HSE06+D3(BJ) run on Sr4SeSI4 (space group C2/m) finished: calculated energy band gap = 3.8 eV
HSE06 run on Mn-Pd-Cu-Ni compound MnPd4Cu2Ni2 (space group Imm2) finished: calculated energy band gap = 0.0 eV
r²SCAN run on NaCdPS4 (100) (space group I-4), 9.6 Å film finished: calculated energy band gap = 3.0 eV
PBEsol run on magnesium indium nitride Mg6In2N (space group Fm-3m), (111) surface, 5.1 Å film finished: calculated energy band gap = 0.0 eV
HISS run on sodium cadmium indium sulfide NaCd2InS4 (space group I-42m), (100) surface, 6.0 Å film finished: calculated energy band gap = 2.9 eV
HSE06 run on vanadium molybdenum tantalum oxide VMoTaO6 (space group P-42_1m), (100) surface, 4.8 Å film finished: calculated energy band gap = 1.8 eV
PBEsol run on Ag2Cu3 (space group P4/nmm) finished: calculated energy band gap = 0.0 eV
r²SCAN run on thallium platinum chloride Tl2PtCl6 (space group Fm-3m), (111) surface, 16.8 Å film finished: calculated energy band gap = 1.9 eV
mTASK run on BeGeN2, (110)-oriented film, about 7 Å thick (on the ordered crystal's own axes), with Mg for the outermost Be finished: calculated energy band gap = 2.5 eV
LDA run on Hf-Pt-Al compound HfPtAl (space group P-62m), (10-10) surface, 18.4 Å film finished: calculated energy band gap = 0.0 eV
PBEsol+DMFT run on cobalt rhodium telluride CoRh2Te4, (001)-oriented film, about 12 Å thick (on the ordered crystal's own axes), with S for the outermost Te finished: calculated energy band gap = 0.0 eV
HISS run on Ru-Sn compound RuSn2 (space group I4/mcm) finished: calculated energy band gap = 0.0 eV